Simulation summary

Q: What does r²SCAN+rVV10 give for Y-doped monoclinic HfO2 (P21/c) with Y on 6.25% of cation sites and charge-compensating vacancies on 1.56% of O sites (epitaxially strained to the (001) plane of the polar phase at 0% biaxial strain, in its own lowest-energy orientation, single Hf30Y2O63 SQS)?
A: The mean Bader charge of Y is 2.23 e, the mean Bader charge of Hf is 2.72 e and the mean Bader charge of O is -1.36 e.